DFT results

crystal  case  functional  remark  0 K thermochemical threshold energy [eV]
gas-phase electron-impact dissociative ionization e + As(NH2)3 → As(NH2)2⁺ + NH2 + 2e  -  CCSD(T)//ωB97X-D3(BJ)  not checked against measurements  9.39
gas-phase dissociative electron attachment e⁻ + MoEt → Mo⁻ + C2H5  -  B2GP-PLYP-D3(BJ)//ωB97X-D3(BJ)  not checked against measurements  1.35
gas-phase dissociative electron attachment e⁻ + TiF2(NMe2) → TiF2⁻ + NMe2  -  ωB97M-V//ωB97X-D3(BJ)  not checked against measurements  2.52
the gas-phase dissociative ionization e⁻ + TiCl3(OSiH3) → TiCl2(OSiH3)⁺ + Cl + 2 e⁻  -  PBE0-D3(BJ)//ωB97X-D3(BJ)  not checked against measurements  12.22
electron-impact fragmentation of InH3(OH2) gas into the anion InH3⁻ and the cation H2O⁺  -  B2GP-PLYP-D3(BJ)//ωB97X-D3(BJ)  not checked against measurements  12.42
the gas-phase dissociative electron attachment e⁻ + La(SH) → La⁻ + SH  -  ωB97M-V//ωB97X-D3(BJ)  not checked against measurements; spin-contaminated; an atom's spin-orbit lowering may be too small  3.58
gas-phase dissociative ionization e⁻ + BH2Me → BHMe⁺ + H + 2 e⁻  -  CCSD(T)//ωB97X-D3(BJ)  not checked against measurements  11.41
dissociative electron capture by gaseous CuFCl to give CuCl + F⁻  -  r²SCAN-D4//ωB97X-D3(BJ)  not checked against measurements; an electronic state is unsure  0.52
gas-phase dissociative electron attachment e⁻ + Ir(acac)(CO) → Ir(CO)⁻ + acac  acac: acetylacetonato  B2GP-PLYP-D3(BJ)//ωB97X-D3(BJ)  not checked against measurements  2.22
dissociative electron ionisation of an isolated HfClBr molecule giving neutral HfCl, Br⁺ and 2 outgoing electrons  -  ωB97M-V//ωB97X-D3(BJ)  not checked against measurements; includes a large, rough spin-orbit shift; spin-contaminated  16.20
process e⁻ + SiH(NH2) → SiH + NH2⁻ (dissociative attachment, gas phase)  -  B2GP-PLYP-D3(BJ)//ωB97X-D3(BJ)  not checked against measurements  3.82
the gas-phase dissociative ionization e⁻ + ReCl2 → ReCl⁺ + Cl + 2 e⁻  -  ωB97M-V//ωB97X-D3(BJ)  not checked against measurements  12.39